hafnium disulfide (Fd3̄m) / HSE06@PBE / theoretical min. direct gap 1.567 eV